Computed values

compound	space group	case	functional	remark	surface energy σ [J/m^2]
rhombohedral LuLiO₂(0001) slab	R-3m, No. 166	-	r2SCAN meta-GGA	-	0.69
monoclinic Pt₅Ni₄(11-3) slab	C2/m, No. 12	-	r2SCAN meta-GGA	-	1.70
monoclinic MgY₃ONSe₃(10-3) slab	P2₁/m, No. 11	-	r2SCAN+rVV10	-	0.90
monoclinic InCoTe₂(100) slab	C2, No. 5	-	r2SCAN+rVV10	may be polar	0.57
Be3AlN3	R3m	(10-14) surface	r2SCAN meta-GGA	may be polar	1.69
orthorhombic Cu₃Pt₆H(021) slab	Pmmn, No. 59	-	r2SCAN meta-GGA	-	1.50
orthorhombic OsRe₂Zr₃Si₂B(010) slab	Amm2, No. 38	-	r2SCAN meta-GGA	-	2.76
cubic Ti₆ZrNaN₈(100) slab	Fm-3m, No. 225	-	r2SCAN meta-GGA	-	1.10
tetragonal SnPtPbO₆(100) slab	P4₂nm, No. 102	-	r2SCAN+rVV10	-	1.62
tetragonal InZn₃LiS₅(111) slab	I-4, No. 82	-	r2SCAN+rVV10	-	0.79
BeP2O6	C2/m	(100) surface	r2SCAN+rVV10	-	0.52
CuAl	P213	(111) surface	r2SCAN meta-GGA	-	1.24
Mg2WMoN4	P-6m2	(0001) surface	r2SCAN meta-GGA	may be polar	3.68
orthorhombic GaCu₂Pd₅(201) slab	Pbam, No. 55	-	r2SCAN meta-GGA	-	1.49
orthorhombic In₂PbS₄(302) slab	Pnma, No. 62	-	r2SCAN+rVV10	-	0.61
monoclinic Cu₂SiSe₃(021) slab	Cc, No. 9	-	r2SCAN+rVV10	may be polar	0.58
cubic ReW₃Zr₂(211) slab	P4₃32, No. 212	-	r2SCAN meta-GGA	-	3.25
orthorhombic Ta₃HfSi₂(113) slab	Fmm2, No. 42	-	r2SCAN meta-GGA	-	2.62
InHf4N3	P63/mmc	(10-12) surface	r2SCAN meta-GGA	-	2.00
triclinic gallium vanadate(001) slab	P-1, No. 2	-	r2SCAN meta-GGA	-	0.63
orthorhombic AlFe₃Ti₃Sb₃(031) slab	Imm2, No. 44	non-spin-polarized	r2SCAN meta-GGA	may be polar	1.55
tetragonal Pt₂NiFe(101) slab	P4/mmm, No. 123	-	r2SCAN meta-GGA	-	2.23
tetragonal TaHf₂Ge₂(211) slab	P4/mbm, No. 127	-	r2SCAN meta-GGA	-	2.00
rhombohedral Al₇Ag₂Ca₃(11-26) slab	R-3m, No. 166	-	r2SCAN meta-GGA	-	1.02